First-principles data

compound & method & theoretical band-gap energy [eV] & measured \\
\hline
seifertite (SiO$_{2}$) & PBEsol & 5.59 & SiO2 (α-quartz, P3121): band gap 8.9 eV \\